With r²SCAN, we obtain for Ti<sub>5</sub>Mn<sub>7</sub> (#164) a D(E<sub>F</sub>) of 0.65 per eV per atom.
Calculations on schneiderhöhnite (Fe<sub>4</sub>As<sub>5</sub>O<sub>13</sub>) with r²SCAN+U yield a formation energy of -1.50 eV atom⁻¹.